Calculated properties

[PBE+D3(BJ)] In2Cu (Fm-3m), at 20 GPa, started as I4/mmm: atomic volume = 17.4 Å3/atom
[PBE] In5GaN6 (P3m1), +0.5% uniaxial strain along [0001]: lattice constant a = 3.519 Å, c-axis length = 17.25 Å, calculated density = 6.532 g cm⁻³, average nearest-neighbor distance = 2.127 Å, shortest bond length from In to its first coordination sphere = 2.162 Å, first-shell In bond distance (max.) = 2.211 Å